Simulation summary

orthorhombic Hf0.5Zr0.5O2 between TiN(111) electrodes, Zr atom (bonded to 4 O at 2.08 to 2.23 Å, 1 H at 2.17 Å and 1 Ti at 3.06 Å; bonded to the added H; 2.8 Å into the orthorhombic Hf0.5Zr0.5O2 from the electrode's outer plane that the polarization points towards) at interstitial H (1.8 Å into the orthorhombic Hf0.5Zr0.5O2 from the electrode's outer plane that the polarization points towards) in a stack | PBEsol ΔSCF on r2SCAN geometries (remark: atoms' shifts narrowly missed their lab check; one small model of the interface; the stack's own moments are left out; without the defect, a final state screened by an electron from the metal, up to 1 eV under the poorly screened one; a final state screened by an electron from the metal, up to 1 eV under the poorly screened one) | Zr 3d CLS vs. the same atom with the defect absent 0.07 eV | Zr 3d core-level shift in the initial-state approximation, with respect to the same atom in the absence of the defect 0.06 eV | final-state contribution to the Zr 3d core-level shift relative to the same atom without the defect 0.01 eV
monoclinic zirconium dioxide, Al–Al defect pair (Al(Zr)–Al(Zr)), charge 0, atom: Zr with 6 O at 2.00 to 2.26 Å, 3.6 Å from the defect | r2SCAN ΔSCF (remark: such values missed their lab check, which had only other elements) | Zr 3d core-level shift (CLS) referenced to the ideal bulk crystal 0.01 eV | initial-state Zr 3d binding-energy shift with respect to the pristine crystal 0.03 eV | screening contribution to the Zr 3d binding-energy shift with respect to the pristine crystal -0.02 eV
o-phase Hf0.5Zr0.5O2(100) on an amorphous SiO2 layer, Zr atom (bonded to 6 O at 1.99 to 2.79 Å and 1 Cl at 2.50 Å; bonded to the added Cl; 1.5 Å into the orthorhombic Hf0.5Zr0.5O2 from the interface) at an O vacancy with added Cl (charge +1; 0.1 Å into the amorphous SiO2 from the interface) in a stack | HSE06 ΔSCF (remark: atoms' shifts narrowly missed their lab check; one small model of the interface; the alloy is an ordered stand-in) | Zr 3d core-level binding-energy shift relative to the mean line inside the defect-free orthorhombic Hf0.5Zr0.5O2 0.39 eV
MIM structure with a monoclinic ZrO2(010) dielectric and TiN(001) electrodes, Zr atom (bonded to 4 O at 1.92 to 2.10 Å, 1 Cl at 2.61 Å and 1 N at 2.87 Å; bonded to the added Cl; 2.8 Å into the monoclinic ZrO2(010) from the electrode's outer plane) at Cl on O's site (2.3 Å into the monoclinic ZrO2(010) from the electrode's outer plane) in a stack | r2SCAN ΔSCF (remark: atoms' shifts narrowly missed their lab check; one small model of the interface; the stack has a lower, rebuilt form; includes a wider rearrangement of the stack; the stack's own moments are left out; without the defect, a final state screened by an electron from the metal, up to 1 eV under the poorly screened one; a final state screened by an electron from the metal, up to 1 eV under the poorly screened one) | Zr 3d CLS vs. the same atom with the defect absent 0.38 eV
bilayer of a-ZrO2 on top of a-Al2O3, Zr atom (bonded to 6 O at 2.01 to 2.15 Å; 2.2 Å from the defect's centre; 4.7 Å into the amorphous ZrO2 from the other interface) at an O vacancy (charge +2; 5.5 Å into the amorphous ZrO2 from the interface) in a stack | PBEsol ΔSCF on HSE06 geometries (remark: atoms' shifts narrowly missed their lab check; one small model of the interface; includes a wider rearrangement of the stack) | Zr 3d core-electron binding energy shift (ΔCEBE), zeroed at the interior average of the amorphous ZrO2 film without the defect -0.05 eV | initial-state Zr 3d CLS vs. the mean line of the defect-free a-ZrO2 interior -0.09 eV | final-state contribution to the Zr 3d core-level shift relative to the mean line inside defect-free amorphous ZrO2 0.04 eV
hexagonal lanthana (P-3m1, No. 164), Zr–vacancy defect pair (Zr(La)–V(La)), charge -2, atom: Zr with 5 O at 2.00 to 2.17 Å, part of the defect | r2SCAN ΔSCF (remark: such values missed their lab check, which had only other elements) | Zr 3d XPS chemical shift vs. Zr on the La site (q = +1) -0.59 eV | initial-state component of the Zr 3d XPS chemical shift, referenced to zirconium substituting for lanthanum in the +1 charge state -0.67 eV | final-state screening term in ΔE_B(Zr 3d) relative to Zr_La(q = +1) 0.08 eV
ordered Hf0.5Zr0.5O2 (Pc, No. 7), W–vacancy defect pair (W(Hf)–V(Zr)), polar orthorhombic phase, Hf and Zr in alternate (001) planes, charge 0, atom: Zr with 6 O at 1.98 to 2.30 Å, 3.4 Å from the defect | HSE06 ΔSCF on r2SCAN geometries (remark: such values missed their lab check, which had only other elements) | Zr 3d core-level shift (CLS) referenced to the ideal bulk crystal 0.28 eV
alpha-aluminum oxide (R-3c, No. 167), N–Zr defect pair (N(O)–Zr(Al)), charge 0, atom: Zr with 1 N at 1.91 Å and 5 O at 2.01 to 2.24 Å, part of the defect | HSE06 ΔSCF on r2SCAN geometries (remark: such values missed their lab check, which had only other elements) | Zr 3d XPS chemical shift vs. Zr on the Al site (q = +1) -1.64 eV